Compound & Symmetry & Case & Functional & Result \\
\hline
CaPtP & P-6m2 & - & r2SCAN & volume 19.9 Å³/atom \\
(103)-oriented ThCr2Si2-type SrRh2As2 surface & - & - & r2SCAN & work function 3.90 eV \\
NaLaSe2 & R-3m & - & r2SCAN & computed least direct gap 3.03 eV \\
Li2EuGeS4 & I-42m & - & r2SCAN & shear modulus 27 GPa; Young's modulus 67 GPa \\
Bi3ScS6 & P21/m & temperature: 300 & r2SCAN+rVV10 & lattice thermal conductivity along c at 300 K by the Boltzmann equation in r2SCAN 1.10 W/(m K) \\
K2PtAs & Cmcm & - & r2SCAN & density 5.30 g/cm³; energy above competing phases -32 meV/atom; cohesive energy 3.13 eV/atom; states at Fermi level 0.30 per eV per atom \\
Sb2TeSe2 & R3m & - & HSE06 & computed band gap 0.64 eV \\
BaPd2Sb2 & P4/nmm & - & r2SCAN & volume 24.6 Å³/atom \\